HSE06+D3(BJ) run on 2H-tantalum diselenide, Ca atom occupying a Ta lattice site, 1 of 8 replaced finished: electronic DOS in a window of about ±0.4 eV centered on the Fermi energy = 0.433 states/eV per atom
r²SCAN+rVV10 run on InAlTe3(010) surface (P21/c), 16.2 Å thick film finished: ionization energy = 5.73 eV
HISS+SOC run on Zr2TaSe6 (R-3), two-dimensional (2D) nanosheet, 1-layer finished: calculated bandgap energy = 0.00 eV
hybrid DFT (HSE06) run on CaGe2O5 (P-1), Na atom occupying a Ge lattice site (site 1 of 3), 1 of 8 replaced finished: substitutional energy = 6.82 eV
HISS run on Hf3ZrN (Pm-3m) finished: electronic DOS in a window of about ±0.4 eV centered on the Fermi energy = 0.709 states/eV per atom, Hill-averaged shear modulus GH = 84.74 GPa, Young's modulus E in the Hill approximation = 214.3 GPa, elastic constant C11 = 233.3 GPa, elastic constant C12 = 110.6 GPa, elastic constant C44 = 105.2 GPa
DFT (PBEsol) run on Nb2V2C3 (C2/m), Cr atom occupying a vanadium lattice site, dopant: Cr, 25% finished: electronic DOS in a window of about ±0.4 eV centered on the Fermi energy = 0.487 states/eV per atom
hybrid DFT (HSE06) run on VCo4Al5 (P4/mmm), neutral Al-on-Co antisite (site 1 of 2), 40-atom cell finished: electronic DOS in a window of about ±0.4 eV centered on the Fermi energy = 0.275 states/eV per atom
MS-PBEl run on Ag4Pd2InSb (Immm) finished: calculated bandgap energy = 0.00 eV
HISS run on TaNiSi(10-10) surface (P-62m), 15.9 Å thick film (remark: doubtful: it includes the strain energy of another functional's geometry) finished: γ_surf = 3.07 J/m2
DFT (r2SCAN) run on Pd5HgSe (P4/mmm), Te substituting for Se, 1 in 4 finished: electronic DOS in a window of about ±0.4 eV centered on the Fermi energy = 0.351 states/eV per atom
r²SCAN+SOC run on MgGa(11-20) surface (P-6m2), 6.3 Å thick film finished: calculated bandgap energy = 0.00 eV
hybrid DFT (HSE06) run on VO (P4/nmm), (001) surface, 17.9 Å film (remark: doubtful) finished: workfunction = 2.47 eV
DFT (PBEsol) run on Ba2Sr6Ca(100) surface (C2/m), 12.5 Å thick film finished: calculated bandgap energy = 0.00 eV
PBEsol+DMFT run on Heusler Co2FeSi, Ag atom occupying a Fe lattice site, 1 of 8 replaced finished: largest screened d-shell local moment in the paramagnetic phase = 2.525 Bohr magnetons, largest instantaneous d-electron local moment = 2.729 Bohr magnetons
DFT (PBEsol) run on La2Cu2Ga (C2/m) finished: electronic DOS in a window of about ±0.4 eV centered on the Fermi energy = 0.886 states/eV per atom
BEEF-vdW run on CuC4N2H4Cl2 (C2/m), sheet, 3 layers finished: largest on-site spin moment = 0.524 Bohr magnetons